compound, space group, functional, result
monoclinic C10H8CaCuO11, "C2/c, No. 15", r2SCAN+rVV10 shifted to the HSE06 gap, real part of the refractive index at 589 nm with the electric field 54° off the a axis 1.56; refractive index nb at 589 nm 1.71; refractive index at 15° from [001] at a wavelength of 589 nm 1.77
rhombohedral CeAg2TlBr6, "R3, No. 146", r2SCAN+U shifted to the HSE06 gap, RI at 589 nm (polarization ⊥ c) 1.99; refractive index nc at 589 nm 1.98
Rb3PrPm2O6, C2/m, r2SCAN shifted to the HSE06 gap, "RI (λ = 589 nm, ⊥ ab plane) 1.83; a-axis refractive index at 589 nm 1.92; refractive index nb at 589 nm 1.92"
rhombohedral AcCaAsTe, "R3m, No. 160", r2SCAN+rVV10 shifted to the HSE06 gap, RI at 589 nm (polarization ⊥ c) 3.61; refractive index nc at 589 nm 3.64
tetragonal BiAgSrF6, "P4_2nm, No. 102", r2SCAN shifted to the HSE06 gap, RI at 589 nm (polarization ⊥ c) 1.58; refractive index nc at 589 nm 1.62
tetragonal SnRb2Cl2F2, "I4/mmm, No. 139", r2SCAN+rVV10 shifted to the HSE06 gap, RI at 589 nm (polarization ⊥ c) 1.82; refractive index nc at 589 nm 1.92
columbite cobalt niobate, -, r2SCAN+U shifted to the HSE06 gap, a-axis refractive index at 589 nm 2.40; refractive index nb at 589 nm 2.30; refractive index nc at 589 nm 2.41
monoclinic ScAgCsCl5, "C2/c, No. 15", r2SCAN+rVV10 shifted to the HSE06 gap, real part of the refractive index at 589 nm with the electric field 33° off the a axis 1.79; refractive index at 48° from [001] at a wavelength of 589 nm 1.84; refractive index nb at 589 nm 1.85